First-principles data

TiNiSi-type LaPtSn by PBE → B_0 92 GPa